First-principles data

r²SCAN predicts that the (10-1) face of MoHf5N6 [C2/m] has a surface energy of 1.49 J/m2. r²SCAN+rVV10 gives the (130) face of AlCrSb2 [Imm2] a surface energy of 0.93 J/m2. r²SCAN+rVV10 gives the (331) face of GaTc2V [Fm-3m] a surface energy of 2.85 J/m2. r²SCAN gives the (102) surface of NaGaSe2 [I-42d] a surface energy of 0.42 J/m2. r²SCAN gives the (001) face of Hg8Cu16PbSi7Te32 [P-42m] a surface energy of 0.40 J/m2. r²SCAN predicts that the (0001) face of Ta7Zr9N24 [R3] has a surface energy of 1.35 J/m2. r²SCAN gives the (011) surface of ThH2S [Pmmn] a surface energy of 0.75 J/m2. r²SCAN gives the (100) face of YCaLi3SiN4 [C2/m] a surface energy of 1.14 J/m2. r²SCAN+rVV10 gives the (01-12) surface of RbBa6SrBi3Te3 [R3] (remark: may be polar) a surface energy of 0.61 J/m2. GGA-PBEsol predicts that the (10-12) face of CoUGeH2 [P6_3/mmc] has a surface energy of 1.58 J/m2. r²SCAN predicts that the (211) face of Cu17NiP9 [I-4m2] (spin-paired calculation) has a surface energy of 1.01 J/m2. r²SCAN gives the (401) face of BiSn2Pt3Hf2Lu [C222_1] a surface energy of 1.64 J/m2.